DFT results

crystal	case	functional	remark	result
polar Pca2₁ phase of ZrO2 with 6.25 cat.% Ge	(001) thin film, in-plane biaxial strain +2%, one Zr30Ge2O64 quasirandom supercell, homogeneous ferroelectric switching along the polar/spacer layer-exchange path	r2SCAN+rVV10	not checked against measurements; the path passes a structure below both polar states	polarization switching barrier 2.0 meV per formula unit
wurtzite-type AlN with strontium substituted on 4.17% and tin on 4.17% of the cation sites	fully relaxed, one Al44Sr2Sn2N48 SQS, uniform switching through the layered hexagonal (P6_3/mmc) structure	DFT (r2SCAN)	not checked against measurements	polarization switching barrier 279.2 meV per formula unit; reaction energy of polarization switching, E_final − E_initial, without dopant rearrangement 7.7 meV per formula unit; ½ΔP on switching, c-axis component 130.0 μC cm⁻²
polar orthorhombic ZrO2 (space group Pca2_1) with 12.5% of the cations replaced by Sc and 12.5% by Ta	zero pressure, single Zr24Sc4Ta4O64 SQS realization, lowest switching path found with all atoms free to move independently, 32 f.u.	DFT-LDA	not checked against measurements; the saddle is unconfirmed	polarization switching barrier 39.1 meV per formula unit
zinc-doped ZrO2 in the polar Pca2_1 phase, Zn on 3.12% of cation sites with compensating V_O on 1.56% of O sites	zero external stress, single Zr31ZnO63 SQS cell, concerted ferroelectric switching via tetragonal geometry	r2SCAN+rVV10	not checked against measurements	polarization switching barrier 29.0 meV per formula unit; reaction energy of polarization switching, E_final − E_initial, without dopant rearrangement 7.9 meV per formula unit; ½ΔP on switching, c-axis component 49.0 μC cm⁻²
indium-doped HfO2 in the polar Pca2_1 phase, In on 6.25% of cation sites with compensating V_O on 1.56% of O sites	zero pressure, single Hf30In2O63 SQS realization, lowest switching path found with all atoms free to move independently, 32 f.u.	DFT (PBEsol)	not checked against measurements	polarization switching barrier 53.7 meV per formula unit
wurtzite Ga0.75Sc0.25N doped with 16.7% Lu on the cation sites	fully relaxed, one Ga28Sc12Lu8N48 SQS, uniform switching through the layered hexagonal (P6_3/mmc) structure	DFT (r2SCAN)	not checked against measurements	polarization switching barrier 165.1 meV per formula unit; reaction energy of polarization switching, E_final − E_initial, without dopant rearrangement -1.2 meV per formula unit; ½ΔP on switching, c-axis component 107.1 μC cm⁻²
polar orthorhombic HfO2 (space group Pca2_1) with 12.5% of the cations replaced by In and 12.5% by Ta	zero pressure, single Hf24In4Ta4O64 SQS realization, lowest switching path found with all atoms free to move independently, 32 f.u.	HSE06 on r2SCAN+rVV10 geometries	not checked against measurements; the saddle is unconfirmed	polarization switching barrier 10.9 meV per formula unit
wurtzite GaN with Gd on 16.7% of the cation sites	stress-free, one quasi-random Ga40Gd8N48 cell, lowest unconstrained path found for polarization reversal in 48 formula units	HSE06 on r2SCAN+rVV10 geometries	not checked against measurements	polarization switching barrier 82.3 meV per formula unit